crystal, system, method, remark, "E(+1/0) − EV, with EV of amorphous In₂O₃ [eV]"
"O vacancy next to 2 substitutional N on 2 neighboring O sites, near the interface of amorphous HfO₂ on amorphous In₂O₃", 5.4 Å into the amorphous HfO2 from interface 1, TASK, one site in one model; a metastable level in HSE06; a nearby site is lower; a lower state of another sort isn't counted; the same calculation in HSE06 missed its lab check, 0.48